crystal & space group & system & theory & remark & result \\
\hline
clean TiN(100) & - & reaction C5H7O2* + H2O → Hacac + OH* at a full inhibitor layer of acetylacetone (enol) (bound by Hacac → C5H7O2* + ½ H2; 3.4 per nm²), simulation cell cross-section 1.78 nm² & RPBE//r²SCAN+rVV10 & r2SCAN+rVV10 missed its lab check on layers' densities and losses & E(adsorbed products) − E(separated reactants) 0.71 eV; overall reaction energy, separated reactants to separated products -1.07 eV; byproduct desorption energy, E$_{des}$ -1.78 eV \\
trigonal barium disilicide & P$\bar{3}$m1, No. 164 & at the r2SCAN equilibrium geometry & HSE06 + Boltzmann transport with a constant relaxation time & the same calculation in r2SCAN missed its lab check on Hall coefficients for a constant mean free path & ordinary low-field Hall coefficient R$_H$ for B ∥ a at 295 K (negative for electrons) -6.54 ×10⁻¹⁰ m³/C; ordinary weak-field Hall coefficient at 295 K with the field along the c axis (negative for electron-like carriers) -9.37 ×10⁻¹⁰ m³/C; direction-averaged ordinary low-field Hall coefficient R$_H$ at 295 K (negative for electrons) -7.48 ×10⁻¹⁰ m³/C \\
GeSi₃ & P4̄m2 & substitutional erbium impurity at the germanium site, alloy with an ordered atomic arrangement & r2SCAN & may be far off, from a poor partition & Q$_{Bader}$(Er), q = -1 1.59 e \\
antimony-doped ZrO$_2$ in the polar Pca2_1 phase, Sb on 6.25% of cation sites with compensating V_O on 1.56% of O sites & - & 0 GPa, one Zr$_{30}$Sb$_2$O$_{63}$ quasirandom supercell, spatially uniform +P to −P switching, cross-plane oxygen motion through Pbcm & r2SCAN & not checked against measurements & ferroelectric switching energy barrier 143.0 meV per formula unit; energy difference between the reversed and initial states at fixed dopant positions -0.5 meV per formula unit; P$_s$ = ΔP/2 along the c axis 69.8 μC cm⁻² \\
Nd-doped orthorhombic Pbcn HfO$_2$ with 6.25% of cation sites doped and charge-compensating O vacancies on 1.56% of O sites & - & unstressed, disorder represented by a single Hf$_{30}$Nd$_2$O$_{63}$ quasirandom cell & r2SCAN & not checked against measurements & short lattice constant of the pseudocubic cell 4.959 Å; intermediate axis length of the pseudocubic unit cell 5.237 Å; longest pseudocubic lattice constant 5.711 Å \\
solution-phase equilibrium C$_6$H$_4$O$_2$²⁻ + [Sr(H$_2$O)$_9$]²⁺ ⇌ [Sr(C$_6$H$_4$O$_2$)(H$_2$O)$_6$]⁰ + 3 H$_2$O (solvent: water) & - & ligand, in any protonation state: catecholate & PBE0-D3(BJ)/SMD//B3LYP-D4 with 12 explicit outer waters & the same calculation in ωB97M-V/SMD missed its lab check; the method's mean absolute error on like measurements is 2.2 log units & base-10 logarithm of the binding constant K at 25 °C 9.6 \\
(10$\bar{1}$0) surface of GaN with one OH group bonded to each outermost gallium and one hydrogen atom to each outermost nitrogen & - & band of the antisymmetric Ga-N stretch of NH bonded to three Ga (mixed with the skeletal bend at NH bonded to three Ga; skeletal bend at Ga bonded to three N and O; 11 modes per cell), supercell cross-section 1.0 nm² & r²SCAN+rVV10 & - & mean bond length ⟨r⟩ of the stretching bonds 1.946 Å; Cartesian interatomic force constant along the bond 8.9 eV/Å² \\
amorphous SiO2 with 4.1 OH per nm² & - & tricarbonyl(trimethylenemethane)ruthenium adsorbed on a full inhibitor layer of CF3COOH (bound by CF3COOH + OH* → C2O2F3* + H2O; 3.4 per nm²), 1.45 nm² cell, gas at 10 Pa & transition-state theory on rev-vdW-DF2//r²SCAN+rVV10 & not checked against measurements; one patch of a glass that a learned potential made; the slab has a lower form; with estimated vibrations & log10 of the equilibrium fractional coverage by the intact molecule at 250 °C, ignoring reactions -9.6 \\